surface-bound Ni(CH<sub>3</sub>N(CH<sub>3</sub>)CH<sub>2</sub>CHN(CH<sub>3</sub>)CH<sub>3</sub>)Cl<sub>2</sub> on NiAl(100) with aluminum termination by RPBE//rev-vdW-DF2 (remark: the same calculation in rev-vdW-DF2 missed its lab check; some starts fell apart, so it may be short-lived) -> formation energy relative to Ni(s), CH<sub>4</sub>(g), NH<sub>3</sub>(g), HCl(g) and H<sub>2</sub>(g) 3.80 eV
attack of OH⁻, accompanied by N(CH<sub>3</sub>)<sub>4</sub>⁺, that cleaves the Ge–Si bond of GeH<sub>3</sub>-SiH<sub>3</sub> (a molecular model of SiGe) in water, 3 further explicit waters, etchant at 1 mol/L, its parts already together, direct path with no adduct by r2SCAN-D4/SMD//B3LYP-D4 (remark: this method missed its lab check) -> free energy of the pre-reaction complex with respect to the isolated reactants at 25 °C 28.0 kJ/mol, Gibbs free energy change from the isolated reactants to the first transition state, where the germanium–oxygen bond forms and the germanium–silicon bond breaks, at 25 °C 109.9 kJ/mol, Gibbs free energy of the intermediate (bond cleaved, new group on the central atom) relative to the separated reactants at 25 °C 99.8 kJ/mol, Gibbs free energy change from the isolated reactants to the second transition state (hydrogen transfer) at 25 °C 99.0 kJ/mol, ΔG of the product complex vs. separated reactants (25 °C) 20.0 kJ/mol
a single B adatom on Mo(211) by transition-state theory on RPBE with r2SCAN+rVV10's prefactor (remark: the same calculation in r2SCAN+rVV10 missed its lab check on barriers) -> single-path hopping rate in the most favourable direction at 25 °C 0.33 s⁻¹, single-path hopping rate in the most favourable direction at 100 °C 170 s⁻¹, single-path hopping rate in the most favourable direction at 250 °C 200000 s⁻¹, single-path hopping rate in the most favourable direction at 400 °C 1e+07 s⁻¹
hydroxylated α-cristobalite SiO<sub>2</sub>(101) (single silanols, 4.9 OH/nm²), band of the Hf-Cl stretch of Cl bonded to Hf (the higher in wavenumber of 2 such; one mode per cell) at the reacting site after the step Ta-O-H* + HfCl4 → Ta-O-HfCl3* + HCl (earlier: TaCl5 binds at O-H and loses Cl as HCl, then H2O replaces the grafted group's Cl with OH, releasing HCl (four times)), 1.6 nm² cell by PBEsol (remark: not checked against measurements; the product may have lower forms; less sure, as it couples to atoms that were held) -> out-of-plane IR intensity per cell 58 km/mol
BAs (F-43m) at 3.12% Ge occupancy of the As site (1.1×10²¹ Ge atoms per cm³), periodic array of neutral dopants, at the undoped r2SCAN lattice, no spin-orbit coupling by LAK on r2SCAN geometries (remark: the same calculation in HSE06 missed its lab check) -> Drude effective mass for an equal density of holes in the rigid bands of the undoped host 0.357 m0, unscreened intraband plasma energy ħω_p of the dopant-free host with the Fermi level rigidly shifted to the same hole density 2.10 eV
tetragonal niobium trialuminide (NbAl<sub>3</sub>) in I4/mmm, no. 139, He<sub>i</sub> migration, at the highest saddle for diffusion within the (001) plane, He next to 3 Al and 1 Nb by r2SCAN -> lower vibrational energy ħω of He perpendicular to the migration path (host atoms fixed) 56 meV, energy ħω of the higher of the two He modes transverse to the diffusion path (frozen lattice) 63 meV
reaction Ru(acac)2(CO)2* → Ru(acac)(CO)2* + acac* on Ru(10-15) precovered with 1.2 acac per nm², 1.69 nm² cell, acac: acetylacetonate by rev-vdW-DF2 (remark: DFT didn't follow the whole path) -> r(Ru···O) of the scissile bond in the transition structure 2.15 Å, magnitude of the imaginary vibrational wavenumber at the saddle point, slab kept rigid 85 cm^-1, net adsorbate charge at the transition state from Bader analysis -1.25 e, zero-point energy correction to the forward activation energy -0.01 eV
fluorine-passivated Ge(100)-2×1 surface with one fluorine atom on each dimer atom, etch step (*Ge)2(*GeF)GeF + HCl(g) → (*Ge)2GeClF + *GeHF (HCl breaking the Ge-Ge dimer bond), 1.28 nm² cell by transition-state theory on RPBE//r2SCAN+rVV10 (remark: r2SCAN+rVV10 missed its lab check on barriers) -> log10 of the reaction rate per free site in s⁻¹ from the gas phase at 1 Torr and 25 °C -16.9, log10 of the reaction rate per free site in s⁻¹ from the gas phase at 1 Torr and 250 °C -8.2, log10 of the reaction rate per free site in s⁻¹ from the gas phase at 1 Torr and 600 °C -3.5
tellurium-doped AlAs (F-43m) with a dopant concentration of 6.8×10²⁰ atoms/cm³ (3.12% of the arsenic replaced), periodic array of neutral dopants, at the undoped r2SCAN lattice, no spin-orbit coupling by HSE06 on r2SCAN geometries (remark: not checked against measurements) -> free-electron count per dopant 1, calculated energy gap of the pure host crystal 2.086 eV
isolated Cu adatom on Co(0001) covered with 0.25 ML of C by RPBE (remark: the added element's arrangement is assumed) -> shortest distance to an C atom at the transition state of the lowest-barrier hop 2.00 Å, Bader charge at the saddle point of the lowest-barrier hop 0.39 e
sapphire (alumina), defect pair of a substitutional carbon impurity at the oxygen site and a substitutional silicon impurity at the aluminum site, charge 0, C1 symmetry, local vibrational mode: the only one, mainly a stretch of Si-C by RPBE at r2SCAN's lattice (remark: its lab check passed, but had no case like this) -> harmonic wavenumber 1009 cm^-1
La replacing Hf in the TiN(001)/m-HfO<sub>2</sub>(010)/TiN(001) stack with 7.5 additional O per square nanometre, 8.5 Å from the electrode's outer plane at interface 1, in the monoclinic HfO2, at a site bonded to 7 O, 9.4×10¹³ per cm² by HSE06 (remark: one site in one model; far spins add noise; a hybrid's energy for a metal is a doubtful reference; not checked against measurements) -> formation energy at the electrode Fermi level, referenced to dhcp La and hcp Hf 1.69 eV